Ca2CN2H2 [P-3m1, trigonal], using the Sr2CN2H2 cell parameters | PBEsol | bulk modulus B0 24 GPa
Ca2Pd2GaSn3 [Cm, monoclinic] | PET-OMat-S (machine-learned potential) | bulk modulus B0 56 GPa
MnAgCuAl [F-43m, cubic] | PBEsol | bulk modulus B0 127 GPa
FePt3Ni4 [Immm, orthorhombic] | PET-OMat-S (machine-learned potential) | bulk modulus B0 213 GPa
Ta4AlSn [I422, tetragonal] | PBEsol | bulk modulus B0 185 GPa
Mg2Y3Al [P-3m1, trigonal] | PET-OMat-S (machine-learned potential) | bulk modulus B0 47 GPa
MgCrRh2 [P4/mmm, tetragonal] | HSE06 | bulk modulus B0 142 GPa
MgSn4N5 [Immm] | PET-MAD-S 1.6 (machine-learned potential) | bulk modulus B0 156 GPa
Sc2PbSb [Cmcm, orthorhombic] | MACE-MPA-0 (machine-learned potential) | bulk modulus B0 59 GPa
RuCo4Cu3 [Pmmm, orthorhombic] | MACE-MPA-0 (machine-learned potential) | bulk modulus B0 179 GPa
WCu3Ni4 [I4/mmm, tetragonal] | EAM (force field) | bulk modulus B0 149 GPa
GeIBr2 [C2/m] | PET-OMAD-S+D3(BJ) (machine-learned potential) | bulk modulus B0 11 GPa